Calculated properties

β-gallium oxide (C2/m), As substitutional on Ga (AsGa), octahedral Ga site, +2 charge state, free-carrier scattering neglected, defect concentration 1×10²⁰ cm⁻³
functional: HSE06 (partly with r2SCAN force constants) + T-matrix and Boltzmann transport
remark: the same calculation in r2SCAN missed its lab check on dopants that give free carriers; the longest shear waves are probably too slow
mean phonon-defect scattering rate from the mass change alone (1 THz): 0.00045 ns⁻¹

3C-SiC (F-43m), Ni on Si's site, charge +2, no free-carrier scattering, 1e20 defects/cm³
functional: r2SCAN + T-matrix and Boltzmann transport
remark: this method missed its lab check on dopants that give free carriers
mean phonon-defect scattering rate from the mass change alone (2 THz): 0.086 ns⁻¹
mean phonon-defect scattering rate from the mass change alone (3 THz): 0.52 ns⁻¹
mean phonon-defect scattering rate from the mass change alone (4 THz): 2.2 ns⁻¹
mean phonon-defect scattering rate from the mass change alone (6 THz): 29 ns⁻¹
mean phonon-defect scattering rate from the mass change alone (8 THz): 110 ns⁻¹
mean phonon-defect scattering rate from the mass change alone (12 THz): 43 ns⁻¹

ZnInGaO4 (R3m), Sb on Ga's site, ordered model, charge +2, no free-carrier scattering, 1e20 defects/cm³
functional: PBEsol (partly with r2SCAN force constants) + T-matrix and Boltzmann transport
remark: the same calculation in r2SCAN missed its lab check on dopants that give free carriers; the real, disordered material conducts heat much less well
mean phonon-defect scattering rate from the mass change alone (0.5 THz): 0.0035 ns⁻¹
mean phonon-defect scattering rate from the mass change alone (1 THz): 0.058 ns⁻¹
mean phonon-defect scattering rate from the mass change alone (1.5 THz): 0.34 ns⁻¹
mean phonon-defect scattering rate from the mass change alone (2 THz): 1.2 ns⁻¹
mean phonon-defect scattering rate from the mass change alone (3 THz): 3.3 ns⁻¹
mean phonon-defect scattering rate from the mass change alone (4 THz): 28 ns⁻¹

wurtzite zinc oxide, P substitutional on O (PO), neutral charge state, 1 unpaired electron, defect concentration 1 × 10²⁰ cm⁻³
functional: HSE06 (partly with r2SCAN force constants) + T-matrix and Boltzmann transport
remark: the same calculation in r2SCAN missed its lab check; leaves out scattering by the defect's spin or reorientation; the change in the bonds probably reaches beyond the atoms calculated; the longest shear waves are probably too slow
mean phonon-defect scattering rate from the mass change alone (0.5 THz): 0.00056 ns⁻¹
mean phonon-defect scattering rate from the mass change alone (1 THz): 0.0081 ns⁻¹

zinc blende gallium arsenide, O substitutional on As (OAs), 1×10²⁰ cm⁻³ neutral defects, each with 1 unpaired electron and oxygen relaxed off-center
functional: r2SCAN + T-matrix and Boltzmann transport
remark: this method missed its lab check; leaves out scattering by the defect's spin or reorientation
mean phonon-defect scattering rate from the mass change alone (0.5 THz): 0.0076 ns⁻¹
mean phonon-defect scattering rate from the mass change alone (1 THz): 0.13 ns⁻¹
mean phonon-defect scattering rate from the mass change alone (1.5 THz): 0.75 ns⁻¹
mean phonon-defect scattering rate from the mass change alone (2 THz): 4.0 ns⁻¹
mean phonon-defect scattering rate from the mass change alone (3 THz): 19 ns⁻¹
mean phonon-defect scattering rate from the mass change alone (4 THz): 6.4 ns⁻¹

bixbyite In2O3 (Ia-3), Mg on In's site, C2-symmetric In site, charge -1, no free-carrier scattering, 1e20 defects/cm³
functional: PBEsol (partly with r2SCAN force constants) + T-matrix and Boltzmann transport
remark: the same calculation in r2SCAN missed its lab check on dopants that give free carriers
mean phonon-defect scattering rate from the mass change alone (0.5 THz): 0.010 ns⁻¹
mean phonon-defect scattering rate from the mass change alone (1 THz): 0.15 ns⁻¹
mean phonon-defect scattering rate from the mass change alone (1.5 THz): 0.73 ns⁻¹
mean phonon-defect scattering rate from the mass change alone (2 THz): 2.1 ns⁻¹
mean phonon-defect scattering rate from the mass change alone (3 THz): 9.6 ns⁻¹
mean phonon-defect scattering rate from the mass change alone (4 THz): 32 ns⁻¹